Bi2InSbTe6 (space group Cm) was studied in r2SCAN0+D4, where its calculated bandgap energy equals 0.9 eV. Within LDA, the (010) surface of Cd2ZnSTe2 (space group Cm) (4.4 Å film) (remark: doubtful: it includes the strain energy of another functional's geometry) is found to have a surface energy per unit area of 0.3 J/m2. A S_Se center in KMo3Se3 (space group P63/m) (1/12 substitution) was studied in PBEsol, where its energy of substitution equals -0.3 eV. Within r2SCAN, the (010) surface of InGaAl2P4 (space group Cm) (7.9 Å film) (remark: doubtful: it includes the strain energy of another functional's geometry) is found to have a surface energy per unit area of 0.9 J/m2. The (110) surface of FeCo2Pt3 (space group P4/mmm) (7.5 Å film) was studied in EAM (force field), where its surface energy per unit area equals 2.6 J/m2. An isolated sheet of PtS2 (space group P-3m1) (4 ML) was studied in PBE+D3(BJ), where its electron affinity χ equals 4.9 eV. A neutral Va_Ti center (next to 6 S) in TiSSe (space group P-3m1) (24-atom supercell, elemental reference states) was studied in LDA (remark: doubtful: it includes the strain energy of another functional's geometry), where its defect formation energy equals 7.4 eV. Tl2O (space group R-3m) was studied in LDA (VWN) (remark: doubtful), where its directionally averaged hole effective mass (harmonic mean) equals 0.452 m₀.